Au(i) diffusion in ruthenium monosilicide [Pm-3m] was studied in PBEsol on r2SCAN geometries (remark: not checked against measurements; sensitive to the numerical settings), where its E_m (3D) equals 1.11 eV and its solution energy at the highest saddle point, relative to bulk Au equals 9.57 eV.
gaseous CuMe2 (name: dimethylcopper) was studied in binary-encounter-Bethe (BEB) theory on G0W0 levels//ωB97X-D3(BJ) (remark: not checked against measurements), where its total ionization cross section at an incident electron energy of 70 eV equals 9.84 Å², its total ionization cross section at an incident electron energy of 100 eV equals 10.0 Å², its total ionization cross section at an incident electron energy of 200 eV equals 8.76 Å², its total ionization cross section at an incident electron energy of 500 eV equals 5.74 Å² and its total ionization cross section at an incident electron energy of 1000 eV equals 3.68 Å².
Cl on C's site next to vanadium (V, which isn't a vacancy) on Si's site in 4H-SiC [P63mc] (4H polytype, charge 0, spin 1, on the quasi-cubic site of C and the quasi-cubic site of Si, about Cs symmetry, nucleus: Si with 4 C at 1.84 to 1.93 Å, 2.7 Å from the atom with the most spin, mean of 2 alike) was studied in r2SCAN on HSE06 geometries, where its spin density integrated over the atom's Voronoi cell equals 0.018 electrons.
Within PBE0-D3(BJ)/SMD//B3LYP-D4, the aqueous oxidation of the Ge-Si bond of GeH(OH)2-SiH3 (a cluster model of SiGe) by H2O2 (3 further explicit waters, etchant at 1 mol/L, an alternative to the lowest path found, multistep oxidation) (remark: this method missed its lab check; ωB97M-V's barriers for Ge and SiGe are far above those from measured etch rates) is found to have a ΔG‡ at 25 °C (maximum rise in G from the reactants or any prior minimum) of 76.1 kJ/mol.
Within r2SCAN+rVV10, La- and Ta-codoped o-ZrO2 (Pca2₁), La at 6.25% and Ta at 6.25% of the cation sublattice ((001) film, 0% biaxial strain, one Zr28La2Ta2O64 SQS, lowest-barrier unconstrained switching path found, 32 f.u.) (remark: not checked against measurements) is found to have a ferroelectric switching energy barrier of 20.3 meV per formula unit.
Within r2SCAN, the Be(Ga) defect in ZB gallium arsenide (most favourable atomic arrangement for each defect charge) is found to have an elastic dipole P at charge -1, Fermi level at the valence band maximum, with P_ij = P δ_ij (positive for expansion of the host) of -5.8 eV.
Within r2SCAN with a full core hole, an O atom (neighbours Zn at 1.96 Å (which has 4 O), Zn at 1.97 Å (4 O), Zn at 2.08 Å (4 O), Zn at 2.18 Å (3 O); 2.72 Å from the defect) at an O vacancy (charge 0; the missing O was bonded to 4 Zn; nearest metals Zn at 1.4 Å, Zn at 1.7 Å, Zn at 2.1 Å, Zn at 2.5 Å and Zn at 3.6 Å) in amorphous In-Zn oxide (In:Zn = 1:5) (1 eV broadening, energy scale calibrated to ZnO's measured peak) (remark: not checked against measurements; a learned potential made the glass) is found to have an O K-edge absorption cross section at the 1st of 2 peaks of 1.21 Mb and a cross section at the 2nd of 2 maxima in the O K-edge NEXAFS of 0.52 Mb.
Within HSE06, a nearest-neighbor F(i)–Nb(Hf) pair in monoclinic hafnium oxide (most favourable atomic arrangement for each defect charge) (remark: not checked against measurements) is found to have a lowest principal elastic dipole moment at charge 0 (positive sign: defect expands the lattice) of -6.2 eV, a P_2 (q = 0), elastic dipole tensor eigenvalue with P_1 ≤ P_2 ≤ P_3 (positive for expansion) of -0.4 eV and an elastic dipole tensor, max. principal value (q = 0, > 0 for expansion) of 2.7 eV.
the reaction Si3H8* → SiH3SiH2* + SiH3* on Ni/Si-terminated NiSi(111) precovered with 1.9 dmap per nm² (1.54 nm² cell, dmap: 1-dimethylamino-2-propoxide) was studied in rev-vdW-DF2 (remark: this method missed its lab check on clean surfaces' barriers; the layer has a lower arrangement that the search missed; getting through the layer probably has a higher barrier; only an estimate, as no saddle converged; the clean surface's cell may differ in width), where its ΔE_a,app (covered − clean), with gas-phase reference states equals 0.02 eV.
Ge-doped InGaZnO4 (R3m, 11.1% of Zn sites substituted, 1.4×10²¹ cm⁻³) (layered Ga/Zn ordering, periodically repeated neutral impurities of C_s symmetry, r2SCAN lattice of the pure host crystal, spin-orbit coupling not included) was studied in HSE06 on r2SCAN geometries (remark: not checked against measurements), where its band velocity renormalization v/v_undoped at the Fermi surface (corrected for Brillouin-zone folding) equals 1.09, its spectral weight of the unfolded band at the Fermi surface equals 93 %, its site-projected band weight on Ge (Fermi surface) equals 2.8 % and its fraction of the band on the replaced host atom prior to doping, at the Fermi surface equals 1.2 %.
Si2Cl6* → 2 SiCl3* over Co–Si-terminated CoSi(100) bearing 2.6 CH2CHCH2 per nm² (slab cell with a surface area of 1.17 nm²) was studied in harmonic transition-state theory on RPBE//rev-vdW-DF2 (remark: it may split as it lands; may be too fast, as any rise to the separated fragments isn't counted; the reactant is unbound in this method, so this means little), where its log10 of the forward rate coefficient in s⁻¹ at 200 °C equals -5.0, its log10 of the forward rate coefficient in s⁻¹ at 300 °C equals -1.9 and its log10 of the forward rate coefficient in s⁻¹ at 400 °C equals 0.4.
The As(Al) defect in AlGaSb2 [P-4m2] (ordered alloy, elemental reference states for all atomic chemical potentials) was studied in HSE06 (remark: not checked against measurements), where its formation energy for E_F in the middle of the band gap equals 1.93 eV, its lowest-formation-energy charge state at midgap equals 1 e, its defect formation energy of the +2 charge state for E_F at the valence band edge equals 1.16 eV, its defect formation energy of the +1 charge state for E_F at the valence band edge equals 1.38 eV and its defect formation energy of the 0 charge state for E_F at the valence band edge equals 1.99 eV.
Within r2SCAN, a Si dangling bond (backed by two Si and one O) near the interface of HfSiO4 on Si(001) (0.7 Å into the Si from interface 1, the upper (001) face of Si against HfSiO4, total charge 0, reaction: among the atoms of Si• + HCl, a step that breaks O-Hf and O-H and forms Si-H and Si-Cl) (remark: one path at one site in one model; a more direct path may be much lower; the start was held apart, and is no minimum; only H's modes are counted; not checked against measurements) is found to have a zero-point vibrational energy (ZPVE) correction to the forward barrier height, with H of -0.158 eV, a change in forward barrier height due to zero-point energy, deuterated of -0.112 eV, a ZPE correction to the reverse activation energy (H) of -0.080 eV, a zero-point shift of the backward barrier, ²H of -0.056 eV, a zero-point energy correction to the reaction energy, with hydrogen of -0.078 eV and a ΔZPE of reaction for D of -0.055 eV.
F hopping along the Ir/TiN coincidence interface (Ir(111) ∥ TiN(111), N-terminated) (16:13 coincidence cell, rotation angle 13.9°, TiN strained by 0.8% and 0.8%) was studied in PBEsol (remark: the same calculation in r2SCAN missed its lab check; an idealized interface), where its energy change on segregation from the lowest-energy site in bulk Ir (negative if energetically favourable) equals -3.40 eV.
The band of the Si-O stretch of O bonded to Hf and Si (mixed with the Hf-O stretch of O bonded to Hf and Si; one mode per cell) at the reacting site after the step O-Hf(NEtMe)(OH)2* + H2O → O-Hf(OH)3* + HNEtMe (earlier: Hf(NEtMe)4 binds at O-H and loses NEtMe as HNEtMe, then H2O replaces the grafted group's NEtMe with OH, releasing HNEtMe (twice)) on α-cristobalite SiO2(101) with 4.9 single silanols per nm² (1.6 nm² cell) was studied in rev-vdW-DF2 (remark: the product may have lower forms), where its mean internuclear distance r of the bonds taking part in the stretch equals 1.621 Å.
Within r2SCAN with HSE06 band edges, the Rh(Li) defect in ferroelectric lithium tantalate [R3c] (chemical potentials referenced to the elemental phases) (remark: not checked against measurements) is found to have a formation energy for E_F in the middle of the band gap of 3.21 eV and a lowest-formation-energy charge state at midgap of 2 e.